First-principles data

Q: What does BEEF-vdW give for a neutral vacancy on the chlorine sublattice (site 2 of 3) in ZnTlCl3 in Cc (30-site supercell)?
A: The net spin magnetic moment per cell is 0.999 μB and the largest on-site spin moment is 0.206 μB.

Task: estimate the rVV10 result for substitutional zinc on the iron site (site 2 of 2) in HFeO2 in P1 (1 out of 16) (remark: doubtful: the cell isn't fully relaxed).
Answer: net spin magnetic moment per cell 4 μB and largest on-site spin moment 3.570 μB

Task: estimate the r2SCAN meta-GGA result for substitutional cadmium on the vanadium site (site 1 of 2) in ZrV2MnO6 in R3 (1 out of 8).
Answer: net spin magnetic moment per cell 7 μB and largest on-site spin moment 4.287 μB

Q: What does r2SCAN meta-GGA give for substitutional oxygen on the fluorine site in RhF3 in Fd-3m (8.33% O-doped)?
A: The net spin magnetic moment per cell is 1 μB and the largest on-site spin moment is 0.439 μB.

Q: What does HSE06 hybrid DFT give for a neutral C interstitial in Sr3LaFe4O12 in Im-3m (40-atom cell) (remark: doubtful)?
A: The net spin magnetic moment per cell is 38 μB.

Q: What does MS-B86bl give for substitutional hafnium on the niobium site (site 2 of 4) in Nb4VO12 in P1 (1 out of 8)?
A: The net spin magnetic moment per cell is 0.998 μB and the largest on-site spin moment is 0.968 μB.

Task: estimate the r2SCAN+rVV10 result for substitutional gallium on the vanadium site (4-fold site) in VSc2O5 in I-4 (1 out of 5).
Answer: net spin magnetic moment per cell 3 μB and largest on-site spin moment 0.635 μB

Task: estimate the optB88-vdW result for Ru substituting for Nb in fergusonite LaNbO4 in C2/c (25% Ru).
Answer: net spin magnetic moment per cell 1 μB and largest on-site spin moment 0.608 μB

Q: What does r2SCAN-L give for a neutral vacancy on the zinc sublattice (site 1 of 5) in Zn5CdMg2O8 in P3m1 (64-site supercell) (remark: doubtful: the moment doesn't fit the electron count, so bands are partly filled on this k-mesh)?
A: The net spin magnetic moment per cell is 1.755 μB and the largest on-site spin moment is 0.411 μB.

Q: What does r2SCAN meta-GGA give for a neutral Al-on-Pb antisite (site 2 of 2) in NaAlPb2O6 in R3 (40-atom cell)?
A: The net spin magnetic moment per cell is 1 μB and the largest on-site spin moment is 0.232 μB.

Q: What does DFT-LDA give for substitutional copper on the nickel site in NiCaN in P4_2/mmc (1 out of 8) (remark: doubtful)?
A: The net spin magnetic moment per cell is 0.653 μB.

Task: estimate the r2SCAN meta-GGA result for substitutional arsenic on the titanium site in LiNbO3-type TiMgO3 in R3c (1 out of 8) (remark: doubtful: two programs disagree under PBEsol).
Answer: net spin magnetic moment per cell 1 μB

Task: estimate the DFT (PBEsol) result for Li9Cs6S2Br13 in P1 (widely separated impurity pair).
Answer: net spin magnetic moment per cell 2 μB, largest on-site spin moment 0.504 μB and pair association energy (negative favors association) -0.043 eV

Q: What does r2SCAN meta-GGA give for substitutional silver on the silicon site in orthorhombic BeSiN2 (1 out of 8) (remark: doubtful: the cell isn't fully relaxed)?
A: The net spin magnetic moment per cell is 3 μB and the largest on-site spin moment is 0.524 μB.

Q: What does vdW-DF-cx give for a neutral vacancy on the fluorine sublattice in K2GeF6 in P-3m1 (27-site supercell)?
A: The net spin magnetic moment per cell is 1 μB.

Task: estimate the TASK result for Cr substituting for Bi (site 1 of 2) in BiTaO4 in P-1 (1 in 4).
Answer: net spin magnetic moment per cell 3.001 μB

Task: estimate the TASK result for substitutional molybdenum on the tin site in Ruddlesden-Popper SnBa2O4 (1 out of 5).
Answer: net spin magnetic moment per cell 2 μB and largest on-site spin moment 1.734 μB

Q: What does PBEsol0 give for FeLiCsS2 in Cmme?
A: The net spin magnetic moment per cell is 24 μB and the largest on-site spin moment is 3.509 μB.

Task: estimate the DFT-LDA result for Al substituting for Ge (site 2 of 2) in Ge2Bi2Te5 in R3m (1 in 8) (remark: doubtful: the moment doesn't fit the electron count, so bands are partly filled on this k-mesh).
Answer: net spin magnetic moment per cell 0.578 μB and largest on-site spin moment 0.137 μB

Q: What does r2SCAN meta-GGA give for Au substituting for Hg in HgZn3O4 in Pmn21 (1 in 4)?
A: The net spin magnetic moment per cell is 1 μB and the largest on-site spin moment is 0.286 μB.

Task: estimate the TASK result for a neutral Se-on-Cr antisite in CrSbSe in P213 (24-atom cell).
Answer: net spin magnetic moment per cell 22 μB and largest on-site spin moment 3.643 μB

Q: What does r2SCAN+rVV10 give for substitutional silicon on the arsenic site in Co2AsO4Cl in P2_1/m (1 out of 4)?
A: The net spin magnetic moment per cell is 25 μB and the largest on-site spin moment is 2.722 μB.

Q: What does MS0 give for Bi substituting for Te in Rb2KTeH in P4/mmm (1 in 8)?
A: The net spin magnetic moment per cell is 1 μB.

Q: What does HSE06 hybrid DFT give for substitutional lead on the lithium site (4-fold site) in IrLi8O6 in R-3 (12.5% Pb-doped)?
A: The net spin magnetic moment per cell is 0.000 μB and the largest on-site spin moment is 0.000 μB.